Simulation summary

InP, (P_In–C_P) defect complex, charge +1, C3v symmetry, local vibrational mode: the 3rd highest of 8 found about its light atoms by RPBE at r2SCAN's lattice (remark: further local modes may be missing; may lie within the host's longitudinal optical band) → harmonic frequency calculated in the 64-atom host supercell with one k-point 346 1/cm
amorphous In-Zn oxide (In:Zn = 2:1), In atom (bonded to 5 O; 2.50 Å from the defect) at an O vacancy holding one H (charge +1; as H on metal; the missing O was bonded to 3 In; nearest metals In at 2.1 Å, In at 2.2 Å, In at 2.5 Å, Zn at 3.1 Å and Zn at 3.1 Å) by r2SCAN meta-GGA (remark: not checked against measurements; a learned potential made the glass; without the cell's charged background, about 0.2 eV higher per unit of positive charge; with the core hole its sign may differ) → initial-state In 1s core-level binding energy shift relative to the In average in the defect-free film 0.36 eV, initial-state In 1s core-level binding energy shift relative to the same atom in the defect-free structure 0.21 eV
Ru(OH)* + H* → Ru* + H2O* on RuAl(110) (mixed Al/Ru termination) by optB88-vdW//rev-vdW-DF2 (remark: the same calculation in rev-vdW-DF2 missed its lab check; the saddle is only one stage's, and another may be higher; DFT didn't follow the whole path) → reaction barrier referenced to the separately adsorbed reactants 1.40 eV
hydroxylated α-Al2O3 (0001) facet with bridge-bonded OH at a surface concentration of 15.3/nm², O atom (in C5CrO5; bonded to C; 5.4 Å above the adsorbate-free surface's top heavy atom) of the adsorbed product of the step Cr(CO)6 → Cr(CO)5* + CO, coverage 0.73 per nm² by PBEsol ΔSCF on r2SCAN+rVV10 geometries (remark: its lab check passed, but had no case like this; the product may have lower forms) → O 1s binding energy (referenced to the vacuum level of the adsorbate-free surface, calibrated to one measured line) 537.35 eV, O 1s binding energy shift relative to the substrate peak 3.01 eV
zero-bias junction of FE Hf0.5Zr0.5O2(001) (Pca2_1) with Ti-terminated TiN(111) on both sides, 8 cation planes thick, ordered alloy, rock-salt TiN strained to fit the film, single domain, polarization counted from cubic fluorite, with Ge in place of all the outermost cations at its top interface, polarized away from the top interface by PBEsol on r2SCAN+rVV10 geometries (remark: not checked against measurements; an interface reacted; the film became distorted at an interface; the reference film became distorted at an interface) → change in electron barrier height at the top interface relative to the stoichiometric interface 1.31 eV
OH-terminated β-Ga2O3(010) with 5.8 terminal OH/nm² plus 5.8 bridging OH/nm², reaction O-H* + Ta(NMe2)5 → O-Ta(NMe2)4* + HNMe2 (first ligand exchange), 1.37 nm² cell by r2SCAN+rVV10 → transition-state interatomic distance of the H–N bond made in the reaction 1.31 Å, transition-state interatomic distance of the Ta–O bond made in the reaction 2.25 Å, transition-state interatomic distance of the O–H bond broken in the reaction 1.20 Å, transition-state interatomic distance of the Ta–N bond broken in the reaction 2.24 Å, lower bound on the imaginary frequency of the transition state 873 1/cm
HfO2(-111) (monoclinic, hydroxylated, terminal OH 2.3/nm², bridging OH 2.3/nm²), band of the skeletal bend at Hf bonded to five O (mixed with the Hf-O stretch of O bonded to C and two Hf; 2 modes per cell) at the reacting site after the step O-H* + Hf(OMe)4 → O-Hf(OMe)3* + MeOH, 1.3 nm² cell by r2SCAN+rVV10 (remark: such values missed their lab check in r2SCAN+rVV10; the product may have lower forms; less sure, as it couples to atoms that were held) → mean harmonic wavenumber weighted by IR intensity 342 1/cm, harmonic band position after H → D exchange 328 1/cm
the reaction Rh(CH2CHCH2)3(g) + AlH(CH3)2(g) → RhAl(s) + 11/3 CH3CHCH2(g) by CCSD(T) with measured sublimation enthalpies and rev-vdW-DF2's formation energy of the solid → enthalpy of reaction at 298 K -4.00 eV
individual Ga atom on the (100) surface of Cu by transition-state theory on PBEsol with r2SCAN+rVV10's prefactor (remark: the same calculation in r2SCAN+rVV10 missed its lab check on barriers; the prefactor is assumed, and may be tenfold off) → rate per path of the adatom exchange mechanism with a surface-layer atom at 25 °C 0.13 s⁻¹, rate per path of the adatom exchange mechanism with a surface-layer atom at 100 °C 68 s⁻¹, rate per path of the adatom exchange mechanism with a surface-layer atom at 250 °C 84000 s⁻¹, rate per path of the adatom exchange mechanism with a surface-layer atom at 400 °C 4.4e+06 s⁻¹
Ti5Si3 in P63/mcm, bound B–vacancy pair, with the vacancy on the Si site,, B next to 9 Ti by r2SCAN meta-GGA → QTAIM atomic charge q(B) -1.96 e, QTAIM atomic basin volume of B 17.1 Å³
gas-phase formation of TiH2I2 and AlH2I from TiHI3 and AlH3 via ligand exchange by collision-limit rate theory on CCSD(T)//ωB97X-D3(BJ) (remark: not checked against measurements; no saddle was found, and the real rate may be far lower; the pair may be trapped as a complex) → log10 rate constant (upper bound, cm3 molecule-1 s-1, 100 °C, high-P limit) -15.4, log10 rate constant (upper bound, cm3 molecule-1 s-1, 200 °C, high-P limit) -13.7, log10 rate constant (upper bound, cm3 molecule-1 s-1, 300 °C, high-P limit) -12.6, log10 rate constant (upper bound, cm3 molecule-1 s-1, 400 °C, high-P limit) -11.8
gas-phase dissociative electron attachment e⁻ + Cu(acac)(C2Me2) → Cu(C2Me2)⁻ (as loosely held pieces) + acac, C2Me2: 2-butyne, acac: acetylacetonato by r2SCAN-D4//ωB97X-D3(BJ) (remark: not checked against measurements) → thermodynamic threshold energy at 0 K 4.10 eV
amorphous InGaZnO4 with 6.9 OH per nm², band of the umbrella of CH3 bonded to Si (3 modes per cell) at the reacting site after the step O-H* + SiMe3(NMe2) → O-SiMe3* + HNMe2, 1.2 nm² cell by r2SCAN+rVV10 (remark: such values missed their lab check in r2SCAN+rVV10; one small patch, and a learned potential made the glass; the product may have lower forms) → minimum harmonic wavenumber among the band's modes 1252 1/cm, position of the band's highest-lying mode in the harmonic approximation 1264 1/cm
a-InGaZnO (In:Ga:Zn = 2:1:2), In atom (neighbours O at 2.04, 2.07, 2.12, 2.28 and 2.45 Å; nearest metal In at 3.19 Å; 2.77 Å from the defect) at interstitial H (charge +1; as a hydroxyl; nearest metals Zn at 2.5 Å, Zn at 2.6 Å, In at 2.8 Å, In at 2.8 Å and In at 3.2 Å) by HSE06 ΔSCF on r2SCAN geometries (remark: not checked against measurements; a learned potential made the glass; includes a lasting rearrangement of the glass; without the cell's charged background, about 0.2 eV higher per unit of positive charge) → ΔEB(In 3d) with respect to the pristine-film In average 0.69 eV
hydroxylated hexagonal La2O3(0001), with 10.0 OH per nm², Cl atom (bonded to Mo; accepting an H bond from O) of intact adsorbed MoO2Cl2, coverage 0.83 per nm² by HSE06 ΔSCF on r2SCAN+rVV10 geometries (remark: its lab check passed, but had no case like this; one of several forms of this termination; the surface is metastable, as it has a lower form; partly dissociated, with a bond stretched by over 18%; a bond of the surface opens; a little less sure, as it converged slowly) → Cl 2p3/2 binding energy (referenced to the vacuum level of the adsorbate-free surface, calibrated to one measured line) 202.18 eV
GaP (F-43m) with Se on 6.25% of the P sites (1.5×10²¹ cm⁻³), periodic array of neutral dopants, at the undoped r2SCAN lattice, no spin-orbit coupling by TASK on r2SCAN geometries (remark: not checked against measurements; the sampled k-points may miss some valleys) → penetration of the Fermi level into the conduction band of the impurity-free host with as many electrons in a uniform positive background 0.330 eV
a-InGaZnO (In:Ga:Zn = 1:2:1), O atom (bonded to 2 In and 1 Ga; 2.54 Å from the defect) at an O vacancy (charge +2; the missing O was bonded to 1 In and 2 Ga; nearest metals In at 2.4 Å, Ga at 2.4 Å, Zn at 2.7 Å, Zn at 2.8 Å and Zn at 3.0 Å) by HSE06 on r2SCAN geometries (remark: such values missed their lab check; a learned potential made the glass) → ¹⁷O C_Q 6.15 MHz
amorphous In-Ga oxide (In:Ga = 1:1), O atom (bonded to 1 In and 2 Ga; 2.51 Å from the defect) at an O vacancy (charge +2; the missing O was bonded to 3 Ga; nearest metals Ga at 2.0 Å, Ga at 2.2 Å, Ga at 2.3 Å, Ga at 3.2 Å and In at 3.5 Å) by LAK on r2SCAN geometries (remark: such values missed their lab check; a learned potential made the glass) → ¹⁷O C_Q 5.70 MHz
CuAu-I GaAlAs2, Fe_i, an ordered alloy by r2SCAN with HSE06 band edges (remark: a lower state may be missing; a charge may not be stable) → highest stable charge q 2 e
OH-covered bixbyite In2O3(111), bridging OH site density 3.4 per nm², reaction O-GaEt2* + H2O → O-GaEt(OH)* + C2H6 (co-reactant's ligand exchange; following O-H* + GaEt3 → O-GaEt2* + C2H6; the grafted Ga is bonded to one O and one OH of the surface), 1.78 nm² cell by transition-state theory on RPBE//r2SCAN+rVV10 (remark: r2SCAN+rVV10 missed its lab check on barriers; a higher saddle may lie on the way; the barrier may be largely the molecule's release from another site) → log rate (base 10, s⁻¹ per free site) with the gas at 1 Torr as the initial state, at 200 °C -5.5, log rate (base 10, s⁻¹ per free site) with the gas at 1 Torr as the initial state, at 300 °C -4.2, log rate (base 10, s⁻¹ per free site) with the gas at 1 Torr as the initial state, at 400 °C -3.3, log10 of the rate coefficient in s⁻¹ for crossing the barrier out of the adsorbed state at 100 °C -0.6, log10 of the rate coefficient in s⁻¹ for crossing the barrier out of the adsorbed state at 200 °C 2.3, log10 of the rate coefficient in s⁻¹ for crossing the barrier out of the adsorbed state at 300 °C 4.1
O vacancy with added H near the Al2O3/Ga-terminated GaAs(001) interface, 0.1 Å into the amorphous Al2O3 from interface 1, the upper cation-terminated (001) face of GaAs against Al2O3 by HSE06 hybrid DFT (remark: one site in one model) → net spin moment of the cell at charge 0 1 μ_B, H–Al bond length, the shortest bond of the H atom, in charge state 0 1.591 Å, IAO charge on the hydrogen atom (q = 0) -0.21 e, max. Hirshfeld spin per atom (Ga, q = 0) 0.38 μ_B
O2_ads on iridium (100) by rev-vdW-DF2 (remark: this method missed its lab check on binding energies) → Gibbs free energy change on adsorption (harmonic) at 200 °C and 10 Pa -0.77 eV, Gibbs free energy change on adsorption (harmonic) at 300 °C and 10 Pa -0.52 eV, Gibbs free energy change on adsorption (harmonic) at 400 °C and 10 Pa -0.27 eV
clean anatase (101) face of TiO2, reaction Sn(NMe2)4 → Sn(NMe2)3* + NMe2* (dissociative adsorption), 1.16 nm² cell by rev-vdW-DF2//r2SCAN+rVV10 (remark: not checked against measurements) → reactant adsorption energy (negative if bound) -2.06 eV, ΔE_rxn (separated reactants → product) -2.03 eV, reaction energy from separated reactants to product at the most stable site found -2.45 eV
AlN, Au_Al, charge +1, spin 3/2, about C3v symmetry, nucleus: N with 3 Al at 1.89 to 1.91 Å and 1 Au at 2.11 Å, 2.11 Å from the atom with the most spin, mean of 3 alike by HSE06 hybrid DFT → ¹⁴N Fermi contact hyperfine constant 5.69 MHz, axial part b of the ¹⁴N hyperfine interaction (A∥ = a_iso + 2b) 6.19 MHz, e²Qq/h (¹⁴N) 4.33 MHz, EFG asymmetry parameter η 0.02, Voronoi atomic spin population ρ 0.462 electrons, l = 0 projected spin population in the atom's PAW sphere 0.012 electrons